formula; space group; case; functional; remark; result
tetragonal InLiO; No. 123; -; LDA+SOC; -; "mean density of states in a window of roughly ±0.2 eV centred on E_F 0.161 states/eV per atom; avg. Fermi velocity v_F 7.325 10⁵ m/s"
Ta2WCN2; Pm; +3.6% uniaxial strain along [001], other dimensions held; r2SCAN+rVV10; -; mean density of states in a window of roughly ±0.2 eV centred on E_F 0.140 states/eV per atom
CsCl-type YZn; -; -; LDA; -; "mean density of states in a window of roughly ±0.2 eV centred on E_F 1.168 states/eV per atom; avg. Fermi velocity v_F 2.868 10⁵ m/s"
PbGa2Te4; I-4m2; at 3 GPa; PBEsol; -; mean density of states in a window of roughly ±0.2 eV centred on E_F 0.514 states/eV per atom
FeTe2; P-3m1; -; LDA; not the ground state; "mean density of states in a window of roughly ±0.2 eV centred on E_F 1.167 states/eV per atom; avg. Fermi velocity v_F 2.467 10⁵ m/s; spin polarization near the Fermi level -64.33 %; largest local magnetic moment (spin contribution) 1.169 μB"
L12 AuCu3; No. 221; +3% axial strain along [001] at fixed cross-section; PBE; -; "mean density of states in a window of roughly ±0.2 eV centred on E_F 0.305 states/eV per atom; avg. Fermi velocity v_F 8.277 10⁵ m/s"
Ru2GeSi; Pmn21; -; r2SCAN; -; mean density of states in a window of roughly ±0.2 eV centred on E_F 0.662 states/eV per atom
trigonal TaZrN2; No. 156; under an applied pressure of 6 GPa; LDA; -; "mean density of states in a window of roughly ±0.2 eV centred on E_F 0.693 states/eV per atom; avg. Fermi velocity v_F 3.030 10⁵ m/s"
hexagonal MoVS4; No. 187; biaxially strained by +0.5% in the (0001) plane; LDA; -; "mean density of states in a window of roughly ±0.2 eV centred on E_F 0.519 states/eV per atom; largest local magnetic moment (spin contribution) 0.000 μB; spin polarization near the Fermi level -12.42 %; strain energy E_s 0.898 meV atom⁻¹; average in-plane stress (σ_xx + σ_yy)/2 (tensile > 0) 1.589 GPa"
trigonal CoIr2Si6; No. 164; uniaxial [1-100] strain of +2%; PBE+SOC; -; mean density of states in a window of roughly ±0.2 eV centred on E_F 0.336 states/eV per atom
tetragonal Pt2Bi; No. 129; lattice parameters set to Pt2Sb values; PBE; -; mean density of states in a window of roughly ±0.2 eV centred on E_F 0.463 states/eV per atom
ω-Ti; -; biaxially strained by +0.8% in the (11-20) plane; LDA; -; "mean density of states in a window of roughly ±0.2 eV centred on E_F 0.980 states/eV per atom; strain energy E_s 1.479 meV atom⁻¹; average in-plane stress (σ_xx + σ_yy)/2 (tensile > 0) 1.860 GPa"
rhombohedral Hf5Al2C3; No. 166; -; r2SCAN; -; mean density of states in a window of roughly ±0.2 eV centred on E_F 0.238 states/eV per atom
HgZnSe2; C2/m; -; rev-vdW-DF2; -; "mean density of states in a window of roughly ±0.2 eV centred on E_F 0.463 states/eV per atom; energy relative to the P-3m1 phase 29.51 meV atom⁻¹"
monoclinic IrCoGeSi; No. 4; uniaxial [001] strain of +1%; PBEsol; doubtful: the average over energy may be far from the value at the Fermi level itself, and can even change the other way; mean density of states in a window of roughly ±0.2 eV centred on E_F 0.307 states/eV per atom
trigonal InGaPSb; No. 156; biaxially strained by -1% in the (0001) plane; PBEsol; -; "mean density of states in a window of roughly ±0.2 eV centred on E_F 0.188 states/eV per atom; avg. Fermi velocity v_F 3.533 10⁵ m/s; strain energy E_s 1.709 meV atom⁻¹; average in-plane stress (σ_xx + σ_yy)/2 (tensile > 0) -0.987 GPa"
cubic NbNi3; No. 221; -; SCAN; -; "mean density of states in a window of roughly ±0.2 eV centred on E_F 1.391 states/eV per atom; avg. Fermi velocity v_F 1.610 10⁵ m/s; spin polarization near the Fermi level 67.61 %; largest local magnetic moment (spin contribution) 0.369 μB"
orthorhombic W5Ir; No. 65; under an applied pressure of 7.5 GPa; PW91; -; mean density of states in a window of roughly ±0.2 eV centred on E_F 0.841 states/eV per atom
tetragonal AgO; No. 131; biaxially strained by -0.75% in the (001) plane; PBEsol; -; "mean density of states in a window of roughly ±0.2 eV centred on E_F 0.449 states/eV per atom; avg. Fermi velocity v_F 3.549 10⁵ m/s; strain energy E_s 0.668 meV atom⁻¹; average in-plane stress (σ_xx + σ_yy)/2 (tensile > 0) -0.786 GPa"
orthorhombic Zr2TiVSi4; No. 25; -; LAK; -; mean density of states in a window of roughly ±0.2 eV centred on E_F 0.450 states/eV per atom
tetragonal Fe6PtNi; No. 123; biaxially strained by +1% in the (001) plane; PBEsol; -; "mean density of states in a window of roughly ±0.2 eV centred on E_F 0.993 states/eV per atom; spin polarization near the Fermi level -61.17 %; largest local magnetic moment (spin contribution) 2.691 μB"
cubic perovskite SrNbO3; -; -; revTPSS; -; mean density of states in a window of roughly ±0.2 eV centred on E_F 0.241 states/eV per atom
tetragonal SrCa6Cd; No. 123; -; LDA; doubtful: the k-mesh, or the interpolation on it, may be too coarse; mean density of states in a window of roughly ±0.2 eV centred on E_F 0.882 states/eV per atom
trigonal RuCo2Si6; No. 164; -; LDA; -; mean density of states in a window of roughly ±0.2 eV centred on E_F 0.349 states/eV per atom